First-principles data

According to HSE06, HPN2 (P212121) has a computed E_gap of 6.30 eV.
According to optB88-vdW, Bi substituting for Si (site 3 of 3) in Fe11Si5 (Pm-3m) (20% Bi) has a near-Fermi-level density of states (DOS, window half-width ≈ 0.4 eV) of 0.846 states/eV per atom, a spin polarisation near the Fermi level of 21.13 %, a total magnetization of the cell of 13.54 μB and a max. atomic spin moment ms of 2.653 μB.
At the PBEsol level, the (001) surface of ZrTiN2 (I41/amd) (8.8 Å film) shows an E_vac − EF of 2.41 eV.
At the PBEsol level, Ge substituting for Al in MoRu3Al2 (P4/mmm) (1 in 8) shows an energy of substitution of 0.54 eV.
At the PET-MAD-S 1.6 (machine-learned potential) level, Sc8Ag3AuHg2Al2 (Cm) shows a transverse elastic wave velocity in the polycrystal of 2.361 km/s and a θD from the mean sound velocity of 288.1 K.
At the r²SCAN level, S on the O site (S_{O}) (next to 2 As and 1 Ru) in RuAsO4 (I41md) (1/16 substitution) shows a lattice parameter c of 6.097 angstrom, a ⟨d⟩ from the doped site to its 3 NNs of 2.214 angstrom and a relative change in volume per atom of 5.258 %.
According to r²SCAN, CoPd2Ge7Sb (P1) has an average distance from Ge to the nearest atom of 2.376 angstrom.
At the PET-MAD-S 1.6 (machine-learned potential) level, the (100) surface of WRh (Pmma) (11.0 Å film) shows an E_surf of 2.79 J/m2.
According to PBEsol, ordered YSc3Sb3.5As0.5 (Imm2) has an enthalpy of mixing ΔH_mix from the Cmmm end members YSc3Sb4 and YSc3As4 of 10.32 meV per atom.
According to AM05, CaB2C2 (I4/mcm) has a harmonic average of the effective mass of holes over crystal directions of 0.496 mₑ.
According to HSE06, a (010) slab of PtGeS (Pca21) (11.8 Å slab) has a computed E_gap of 1.46 eV.
According to r²SCAN, a neutral C vacancy (Vac_{C}) (next to 3 Hf and 3 V) in HfV3Al2C2 (P3m1) (32-atom simulation cell, with respect to the elemental phases) has an E_form of 2.82 eV.